1. neutral Sn–O bond hydrolysis in SnF3–OSn(OH)3 (SnO2 cluster model) in water, 3 further explicit waters, in pure water, hydrolysis: r2SCAN-D4/SMD//B3LYP-D4 (remark: this method missed its lab check; the change with temperature is unreliable; the metal has fewer neighbors than in many solids, so may react far more easily than its film; the metal may hold too few waters; ωB97M-V's barriers on metals are below measured ones; forms with a further bridge, which can be much lower, were left out) log10(k_Eyring/s⁻¹) per bond at 80 °C in pure water 2.9, log10(k_Eyring/s⁻¹) per bond at 160 °C in pure water 4.7
2. cleavage of the Si–N bond in the cluster model Si(OSiH3)3–NHSiH3 of silicon oxynitride by HF with H3PO4 in water, 3 further explicit waters, etchant at 1 mol/L, its parts already together, associative path: PBE0-D3(BJ)/SMD//B3LYP-D4 (remark: this method missed its lab check; the change with temperature is unreliable; ωB97M-V's Si-N barriers are far below those from measured etch rates) log10(k_Eyring/s⁻¹) per bond at 80 °C with 1 mol/L pre-associated etchant 2.3, log10(k_Eyring/s⁻¹) per bond at 160 °C with 1 mol/L pre-associated etchant 2.2
3. the aqueous cleavage of the Si-C bond of Si(OSiH3)2(OH)-CH3 (a cluster model of a low-k organosilicate) by OH⁻ with N(CH3)4⁺, 3 further explicit waters, etchant at 1 mol/L, its parts already together, associative path: PBE0-D3(BJ)/SMD//B3LYP-D4 (remark: this method missed its lab check; the change with temperature is unreliable; B3LYP-D4 and ωB97M-V disagree, so the saddle may be misplaced) log10(k_Eyring/s⁻¹) per bond at 80 °C with 1 mol/L pre-associated etchant -9.0
4. OH⁻-mediated Si–N bond breaking with N(CH3)4⁺ participation in the SiCN model compound Si(CH3)2(NH2)-NHSiH3 in water, 3 further explicit waters, etchant at 1 mol/L, its parts already together, associative path: PBE0-D3(BJ)/SMD//B3LYP-D4 (remark: this method missed its lab check; the change with temperature is unreliable; ωB97M-V's Si-N barriers are far below those from measured etch rates) log10(k_Eyring/s⁻¹) per bond at 80 °C with 1 mol/L pre-associated etchant -0.5
5. Si-H scission by NH2O⁻ (aq., SiH2(GeH3)-H cluster for SiGe), 3 further explicit waters, etchant at 1 mol/L, associative path: LC-ωPBE-D3(BJ)/SMD//B3LYP-D4 (remark: this method missed its lab check; the change with temperature is unreliable) log₁₀(k_TST/s⁻¹) per bond (80 °C, [etchant] = 1 M) 0.4
6. cleavage of the Si-N bond of SiF3-NHSiH3, a cluster model of Si3N4, by ethanoic acid in aqueous solution, 3 further explicit waters, etchant at 1 mol/L, associative path: ωB97M-V/C-PCM//B3LYP-D4 (remark: this method missed its lab check; another of the molecules may react from a side branch more easily; ωB97M-V's Si-N barriers are far below those from measured etch rates) log₁₀(k_TST/s⁻¹) per bond (25 °C, [etchant] = 1 M) 4.1
7. aqueous Ge-H bond oxidation of GeH3-H by H2O2 (with NH3), 3 further explicit waters, etchant at 1 mol/L, its parts already together, one-step oxidation: LC-ωPBE-D3(BJ)/SMD//B3LYP-D4 (remark: this method missed its lab check; the change with temperature is unreliable; B3LYP-D4 and ωB97M-V disagree, so the saddle may be misplaced; ωB97M-V's barriers for Ge and SiGe are far above those from measured etch rates) log10(k_Eyring/s⁻¹) per bond at 80 °C with 1 mol/L pre-associated etchant -15.9
8. aqueous-phase Zn–O bond scission by HCl in the Zn(OH)(H2O)2–OSn(OH)3 cluster model of In-, Ga-, Zn- or Sn-based oxides (IGZO, ITO, etc.), 3 further explicit waters, etchant at 1 mol/L, its parts already together, a path on which the metal first binds the new group: r2SCAN-D4/SMD//B3LYP-D4 (remark: this method missed its lab check; the change with temperature is unreliable; the metal has fewer neighbors than in many solids, so may react far more easily than its film; the metal may hold too few waters; ωB97M-V's barriers on metals are below measured ones; forms with a further bridge, which can be much lower, were left out) log10(k_Eyring/s⁻¹) per bond at 80 °C with 1 mol/L pre-associated etchant 8.2
9. cleavage of the Al–N bond by aqueous OH⁻ in the AlCl2(H2O)-NH2 cluster model of AlN, 3 further explicit waters, etchant at 1 mol/L, hydrolysis: r2SCAN-D4/SMD//B3LYP-D4 (remark: this method missed its lab check; the change with temperature is unreliable; the metal has fewer neighbors than in many solids, so may react far more easily than its film; the metal may hold too few waters; ωB97M-V's barriers on metals are below measured ones) log₁₀(k_TST/s⁻¹) per bond (80 °C, [etchant] = 1 M) 8.4
10. the aqueous oxidation of the Si-H bond of Si(SiH3)3-H (a cluster model of silicon) by H2O2, 2 further explicit waters, etchant at 1 mol/L, multistep oxidation: PBE0-D3(BJ)/SMD//B3LYP-D4 (remark: this method missed its lab check; the change with temperature is unreliable) log₁₀(k_TST/s⁻¹) per bond (80 °C, [etchant] = 1 M) -7.7
11. aqueous HCl etching step breaking the Ti-N bond of Ti(NH2)3-NHTi(NH2)3 (cluster model of nitrogen-rich titanium nitride), 3 further explicit waters, etchant at 1 mol/L, its parts already together, direct path with no adduct: LC-ωPBE-D3(BJ)/SMD//B3LYP-D4 (remark: this method missed its lab check; the change with temperature is unreliable; the metal has fewer neighbors than in many solids, so may react far more easily than its film; the metal may hold too few waters; ωB97M-V's barriers on metals are below measured ones; forms with a further bridge, which can be much lower, were left out) log10(k_Eyring/s⁻¹) per bond at 80 °C with 1 mol/L pre-associated etchant 1.8
12. aqueous cleavage of the Si-O bond of Si(OH)2-O in the ring Si(OH)2O(SiH2O)4 (a cluster model of SiO2) by F⁻ with NH4⁺, 3 further explicit waters, etchant at 1 mol/L, its parts already together, associative path: LC-ωPBE-D3(BJ)/SMD//B3LYP-D4 (remark: this method missed its lab check; the change with temperature is unreliable) log10(k_Eyring/s⁻¹) per bond at 80 °C with 1 mol/L pre-associated etchant 1.8
13. Si–H bond cleavage by water, assisted by aqueous NH3, in Si(SiH3)F2-H (a cluster model of Si), 3 further explicit waters, etchant at 1 mol/L, associative path: PBE0-D3(BJ)/SMD//B3LYP-D4 (remark: this method missed its lab check; the change with temperature is unreliable) log₁₀(k_TST/s⁻¹) per bond (80 °C, [etchant] = 1 M) 5.4
14. the aqueous cleavage of the Si-N bond of Si(NHSiH3)(NH2)2-NHSiH3 (a cluster model of silicon nitride) by H2PO4⁻, 3 further explicit waters, etchant at 1 mol/L, associative path: LC-ωPBE-D3(BJ)/SMD//B3LYP-D4 (remark: this method missed its lab check; the change with temperature is unreliable; ωB97M-V's Si-N barriers are far below those from measured etch rates) log₁₀(k_TST/s⁻¹) per bond (80 °C, [etchant] = 1 M) 7.2, log₁₀(k_TST/s⁻¹) per bond (160 °C, [etchant] = 1 M) 6.3
15. the aqueous cleavage of the Si-Cl bond of Si(SiH3)3-Cl (a cluster model of silicon after a halogen's etch) by OH⁻, 3 further explicit waters, etchant at 1 mol/L, direct path with no adduct: PBE0-D3(BJ)/SMD//B3LYP-D4 (remark: this method missed its lab check; the change with temperature is unreliable) log₁₀(k_TST/s⁻¹) per bond (80 °C, [etchant] = 1 M) 5.6
16. aqueous-phase scission of the aluminum–nitrogen bond in Al(OH)F(H2O)-NHAl(OH)2(H2O) (a molecular model for AlN) by H3PO4, 3 further explicit waters, etchant at 1 mol/L, a path on which the metal first binds the new group: ωB97M-V/C-PCM//B3LYP-D4 (remark: this method missed its lab check; the change with temperature is unreliable; rough, as its top isn't a saddle; the metal has fewer neighbors than in many solids, so may react far more easily than its film; the metal may hold too few waters; ωB97M-V's barriers on metals are below measured ones; forms with a further bridge, which can be much lower, were left out) log₁₀(k_TST/s⁻¹) per bond (80 °C, [etchant] = 1 M) 3.0, log₁₀(k_TST/s⁻¹) per bond (160 °C, [etchant] = 1 M) 5.0
17. wet-etch step in which aqueous F⁻ breaks the W-O bond of the WO3 cluster model WO2(OH)-OWO2OH, 2 further explicit waters, etchant at 1 mol/L, a path on which the metal first binds the new group: LC-ωPBE-D3(BJ)/SMD//B3LYP-D4 (remark: this method missed its lab check; the change with temperature is unreliable; the metal has fewer neighbors than in many solids, so may react far more easily than its film; the metal may hold too few waters; ωB97M-V's barriers on metals are below measured ones; forms with a further bridge, which can be much lower, were left out) log₁₀(k_TST/s⁻¹) per bond (80 °C, [etchant] = 1 M) 7.5
18. aqueous-phase scission of the aluminum–phosphorus bond in Al(OH)2(H2O)-PH2 (a molecular model for AlP) by HCl, 3 further explicit waters, etchant at 1 mol/L, its parts already together, a path on which the metal first binds the new group: r2SCAN-D4/SMD//B3LYP-D4 (remark: this method missed its lab check; the change with temperature is unreliable; the metal has fewer neighbors than in many solids, so may react far more easily than its film; the metal may hold too few waters; ωB97M-V's barriers on metals are below measured ones) log10(k_Eyring/s⁻¹) per bond at 80 °C with 1 mol/L pre-associated etchant 8.3
19. reaction of HCl with the scandium silicate model compound Sc(OH)2(H2O)-OSi(OH)3 to break the Sc–O bond under aqueous conditions, 3 further explicit waters, etchant at 1 mol/L, its parts already together, a path on which the metal first binds the new group: PBE0-D3(BJ)/SMD//B3LYP-D4 (remark: this method missed its lab check; the change with temperature is unreliable; the metal has fewer neighbors than in many solids, so may react far more easily than its film; the metal may hold too few waters; ωB97M-V's barriers on metals are below measured ones; forms with a further bridge, which can be much lower, were left out) log10(k_Eyring/s⁻¹) per bond at 80 °C with 1 mol/L pre-associated etchant 5.2
20. oxidation of the Si-Si linkage in SiH2(SiH3)-SiH3 (a molecular model of silicon) in aqueous media with H2SO5 as the oxidant, 3 further explicit waters, etchant at 1 mol/L, its parts already together, one-step oxidation: PBE0-D3(BJ)/SMD//B3LYP-D4 (remark: this method missed its lab check; another saddle is lower in this method) log10(k_Eyring/s⁻¹) per bond at 25 °C with 1 mol/L pre-associated etchant -7.8
21. Si–O bond cleavage in the hafnium silicate cluster model Si(OH)3–OHf(OH)3 by F⁻ in aqueous solution, 3 further explicit waters, etchant at 1 mol/L, associative path: LC-ωPBE-D3(BJ)/SMD//B3LYP-D4 (remark: this method missed its lab check; the metal has fewer neighbors than in many solids, so may react far more easily than its film; the metal may hold too few waters; forms with a further bridge, which can be much lower, were left out) log₁₀(k_TST/s⁻¹) per bond (25 °C, [etchant] = 1 M) 2.4
22. water-induced W–N bond breaking at an oxidized tungsten nitride surface under aqueous conditions (cluster model: WO2(OH)-NHWO2OH), 3 further explicit waters, in pure water, hydrolysis: LC-ωPBE-D3(BJ)/SMD//B3LYP-D4 (remark: this method missed its lab check; the change with temperature is unreliable; the metal has fewer neighbors than in many solids, so may react far more easily than its film; the metal may hold too few waters; ωB97M-V's barriers on metals are below measured ones; forms with a further bridge, which can be much lower, were left out) log10(k_Eyring/s⁻¹) per bond at 80 °C in pure water 8.4, log10(k_Eyring/s⁻¹) per bond at 160 °C in pure water 9.3
23. breaking of the Si-N bond by H2PO4⁻(aq) in SiN_x modeled as the cluster Si(NH2)F2-N(SiH3)2, 3 further explicit waters, etchant at 1 mol/L, associative path: ωB97M-V/C-PCM//B3LYP-D4 (remark: this method missed its lab check; the change with temperature is unreliable; rough, as its top isn't a saddle; ωB97M-V's Si-N barriers are far below those from measured etch rates) log₁₀(k_TST/s⁻¹) per bond (80 °C, [etchant] = 1 M) 6.8, log₁₀(k_TST/s⁻¹) per bond (160 °C, [etchant] = 1 M) 6.1
24. Ge–Ge bond-breaking reaction between water and GeH(OH)2-GeH3 (a cluster representing germanium) under aqueous conditions with NH3 as the assisting species, 3 further explicit waters, etchant at 1 mol/L, associative path: LC-ωPBE-D3(BJ)/SMD//B3LYP-D4 (remark: this method missed its lab check; the change with temperature is unreliable; ωB97M-V's barriers for Ge and SiGe are far above those from measured etch rates) log₁₀(k_TST/s⁻¹) per bond (80 °C, [etchant] = 1 M) -5.6
25. aqueous etch step in which HF and H3O⁺ together break the Si-O bond of the Ti-silicate cluster SiF3-OTi(OH)3, 3 further explicit waters, etchant at 1 mol/L, its parts already together, associative path: r2SCAN-D4/SMD//B3LYP-D4 (remark: this method missed its lab check; the change with temperature is unreliable; the metal has fewer neighbors than in many solids, so may react far more easily than its film; the metal may hold too few waters; forms with a further bridge, which can be much lower, were left out) log10(k_Eyring/s⁻¹) per bond at 80 °C with 1 mol/L pre-associated etchant 6.4
26. the aqueous cleavage of the Ge-O bond of Ge(OH)3-OSiH3 (a cluster model of SiGe's oxide) by H3PO4, 4 further explicit waters, etchant at 1 mol/L, associative path: ωB97M-V/C-PCM//B3LYP-D4 (remark: this method missed its lab check; the change with temperature is unreliable) log₁₀(k_TST/s⁻¹) per bond (80 °C, [etchant] = 1 M) 3.3, log₁₀(k_TST/s⁻¹) per bond (160 °C, [etchant] = 1 M) 2.9
27. Si–Si cleavage step in silicon wet etching by aqueous OH⁻ with N(CH3)4⁺ (cluster model SiF3-SiH3), 3 further explicit waters, etchant at 1 mol/L, its parts already together, associative path: r2SCAN-D4/SMD//B3LYP-D4 (remark: this method missed its lab check; the change with temperature is unreliable) log10(k_Eyring/s⁻¹) per bond at 80 °C with 1 mol/L pre-associated etchant 2.2
28. the aqueous oxidation of the Si-Ge bond of Si(OH)3-Ge(SiH3)3 (a cluster model of SiGe) by HO2⁻, 3 further explicit waters, etchant at 1 mol/L, multistep oxidation: PBE0-D3(BJ)/SMD//B3LYP-D4 (remark: this method missed its lab check; the change with temperature is unreliable; another path, with a much lower barrier, may be taken instead; ωB97M-V's barriers for Ge and SiGe are far above those from measured etch rates) log₁₀(k_TST/s⁻¹) per bond (80 °C, [etchant] = 1 M) 6.7
29. aqueous-phase reaction of HF plus H3O⁺ with the hafnium silicate model cluster HfF3–OSi(OH)3 that breaks the Hf–O bond, 3 further explicit waters, etchant at 1 mol/L, its parts already together, a path on which the metal first binds the new group: r2SCAN-D4/SMD//B3LYP-D4 (remark: this method missed its lab check; the change with temperature is unreliable; B3LYP-D4 and ωB97M-V disagree, so the saddle may be misplaced; the metal has fewer neighbors than in many solids, so may react far more easily than its film; the metal may hold too few waters; ωB97M-V's barriers on metals are below measured ones; forms with a further bridge, which can be much lower, were left out) log10(k_Eyring/s⁻¹) per bond at 80 °C with 1 mol/L pre-associated etchant 8.0
30. Si-C bond rupture in the SiF3-CH2OH model cluster by acid hydrolysis with H3O⁺(aq), representing a pristine or plasma-processed low-k film, 3 further explicit waters, etchant at 1 mol/L, associative path: PBE0-D3(BJ)/SMD//B3LYP-D4 (remark: this method missed its lab check; the change with temperature is unreliable; probably too high, as the hydronium must stay beside the bond) log₁₀(k_TST/s⁻¹) per bond (80 °C, [etchant] = 1 M) -12.8, log₁₀(k_TST/s⁻¹) per bond (160 °C, [etchant] = 1 M) -10.1
31. aqueous oxidation of the Si-Si bond of SiHF2-SiH3 (a silicon cluster model) by H2O2 with F⁻, 3 further explicit waters, etchant at 1 mol/L, its parts already together, multistep oxidation: DLPNO-CCSD(T)/CBS//B3LYP-D4 plus ωB97M-V/SMD solvation (remark: this method missed its lab check; the change with temperature is unreliable) log10(k_Eyring/s⁻¹) per bond at 80 °C with 1 mol/L pre-associated etchant 3.1
32. Si–H bond breaking by F⁻ attack on Si(SiH3)(SnH3)(OH)-H in water (cluster model for SiGeSn), 3 further explicit waters, etchant at 1 mol/L, associative path: r2SCAN-D4/SMD//B3LYP-D4 (remark: this method missed its lab check; the change with temperature is unreliable) log₁₀(k_TST/s⁻¹) per bond (80 °C, [etchant] = 1 M) 1.7